First-principles data

r²SCAN gives a Ga atom (bonded to 5 O; to 4 O without the defect; 2.40 Å from the defect) at interstitial H (charge +1; as a hydroxyl; nearest metals Ga at 2.4 Å, In at 2.6 Å, Ga at 2.8 Å, Ga at 2.9 Å and In at 3.0 Å) in indium gallium oxide (amorphous, 2 In per 1 Ga) (remark: not checked against measurements; a learned potential made the glass; without the cell's charged background, about 0.2 eV higher per unit of positive charge; with the core hole its sign may differ) an initial-state Ga 1s binding energy relative to the average for gallium in the defect-free film of 0.38 eV and an initial-state Ga 1s core-level binding energy shift relative to the same atom in the defect-free structure of 0.35 eV.

PBEsol on rescaled r²SCAN geometries gives a self-supporting film (orientation (0001), thickness 0.22 nm) of tantalum silicide (TaSi₂) (P6₂22) (thickness of 1 atomic plane) (remark: this method missed its lab check on elements' work functions; the relaxation wasn't fully converged) a work function of 4.88 eV.

HSE06 gives rhodium on the silicon site in beta-Si₃N₄ (charge -1, spin 1, about C1 symmetry, nucleus: Si with 4 N at 1.66 to 1.76 Å, 2.91 Å from the atom with the most spin) (remark: the isotropic part lacks core polarization) a ²⁹Si a_iso of -3.77 MHz and an anisotropic part b of the silicon-29 hyperfine interaction (where A∥ = a + 2b) of 0.51 MHz.

rev-vdW-DF2 predicts that an ordered monolayer of the thiol C10H5F17S (R-SH → RS* + H*, R = 1H,1H,2H,2H-perfluorodecyl, H* on a surface anion) on unpassivated (110) face of rutile-structured SnO₂ (grafting density 1.86 molecules/nm², 2 per simulation cell) (remark: this kind of calculation missed its lab check; sensitive to the slab's thickness; such changes were mostly too negative) has a coating-induced vacuum level shift without band bending of -0.51 eV.

PBEsol with a finer k-mesh on r²SCAN+rVV10 geometries predicts that a shorted capacitor of tetragonal (P4mm) KNbO3 (001) between Au(001) electrodes (16 cation planes thick, ending in NbO2 below and KO above, fcc Au strained to fit the film, abrupt single-domain model, polarized toward the top interface, reached by spontaneous reversal from the opposite polarity) (remark: the same calculation in HSE06 missed its lab check; sensitive to the k-mesh; a band edge is near the Fermi level in r2SCAN+rVV10, so carriers may spill into the film) has an electron injection barrier at the electrode from which the polarization points away of 0.18 eV, an electron injection barrier at the electrode to which the polarization points of 1.34 eV, a Schottky barrier for holes ΦBp (P away from the contact) of 1.38 eV and a hole barrier height for polarization directed toward the interface of 0.22 eV.

r²SCAN on r²SCAN+rVV10 geometries gives a C atom (in a molecule with no bond to the surface; bonded to 2 H and 2 C; one of 2 alike) of intact adsorbed Ru(EtCp)2 on (1̄11)-oriented monoclinic HfO₂ after surface hydroxylation (2.3 × 10¹⁴ terminal and 2.3 × 10¹⁴ bridging OH groups/cm²) (θ = 0.76 nm⁻²) a ground-state Bader charge of C of 0.11 e, a Bader atomic charge q(C) in the core-hole final state, hole charge counted of -1.07 e, a Bader electron gain ΔN of the adsorbate in response to core ionization (overestimates the transferred charge) of 0.07 and a highest minus lowest initial-state C 1s core-level shift (CLS) among like atoms of 0.07 eV.

r²SCAN+rVV10 gives one O₂ molecule on suspended single-layer hexagonal BN with a 10-atom vacancy of two fused hexagonal rings, each of the 8 rim atoms bearing one H (the two faces of the relaxed defect are inequivalent, one labelled upper) (remark: r2SCAN+rVV10 missed its lab check on the few such cases measured; the molecule can also react with the sheet) a permeation transition-state energy relative to the gas phase of 0.049 eV, an adsorption energy in the physisorption well on the upper side, negative if bound of -0.120 eV and a permeation barrier measured from the upper-side physisorbed state of 0.168 eV.

ωB97X-D3(BJ) predicts that the gas-phase protolysis Ni(acac)2 + HN(CH3)2 → Ni(N(CH3)2)(acac) + Hacac (Hacac: acetylacetone (enol), acac: acetylacetonate) has a distance between the newly bonded Ni and N atoms in the first product of 1.79 Å, a MBO(Ni–N) for the new bond in the first product of 1.06, a Hirshfeld partial charge on the Ni atom of the first product of 0.32 e, a length of the newly formed H–O bond in the second product of 1.01 Å and a Mayer bond order (MBO) of the newly formed H–O bond in the second product of 0.86.

HSE06 on r²SCAN geometries gives an O atom (bonded to 2 Ga and 1 Zn; 3.07 Å from the defect) at an O vacancy holding two H (charge 0; as two H on metals; the missing O was bonded to 1 Ga and 3 Zn; nearest metals Zn at 1.7 Å, Zn at 2.0 Å, Ga at 2.3 Å, Zn at 2.9 Å and Ga at 3.2 Å) in In-Ga-Zn oxide (amorphous, 1:3:2 metal atomic ratio) (remark: such values missed their lab check; a learned potential made the glass) a ¹⁷O quadrupole coupling constant (C_Q) of 6.59 MHz.

r²SCAN with a full core hole predicts that an O atom (neighbours Ga at 1.83 Å (which has 4 O), Ga at 1.83 Å (4 O), In at 2.28 Å (6 O)) in amorphous InGaZnO4 of low density (5.24 g/cm³) (defect-free, quenched sample 7, 1 eV broadening, energy scale calibrated to ZnO's measured peak) (remark: not checked against measurements; a learned potential made the glass) has a maximum cross-section σ_max of the 1st of 4 O K-edge absorption peaks of 0.90 Mb, a σ_abs at O K-edge peak 2 of 4 of 0.96 Mb, an O K-edge absorption cross section at the 3rd of 4 peaks of 0.77 Mb and a photoabsorption cross-section σ at O K-edge peak 4 of 4 of 0.46 Mb.

r²SCAN gives technetium on the magnesium site in rock-salt MgO (spin state with total moment 2 μB for defect charge +3 and 3 μB for defect charge +2) (remark: one charge would lose its carrier to a band) a ΔQ (+3/+2) of 0.94 amu^½ Å and a maximum atomic displacement between charge states +3 and +2 of 0.08 Å.

PBEsol predicts that grain-boundary diffusion of Ti along the (202̄1)[12̄10] symmetric tilt boundary of hcp Ru (remark: the same calculation in r2SCAN missed its lab check) has a Ti_Ru–V_Ru pair migration barrier along [12̄10] of 1.87 eV and a Ti_Ru–V_Ru pair migration barrier along [101̄4̄] of 3.38 eV.